Computed values

According to ωB97X-D3(BJ), gaseous NiH(iPr-amd)⁻ (doublet, anion of: (N,N'-diisopropylacetamidinato)hydridonickel) has a net Hirshfeld charge on the Ni atom of -0.19 e, a q_Hirshfeld(terminal H on central Ni) of -0.27 e, a net Hirshfeld charge of the N,N'-di(isopropyl)acetamidinato ligand of -0.54 e, a Hirshfeld atomic spin population of nickel of 0.96, a Hirshfeld spin population on the terminal H atom bonded to the central Ni of 0.01 and a Hirshfeld spin population on the N,N'-diisopropylacetamidinato ligand of 0.04.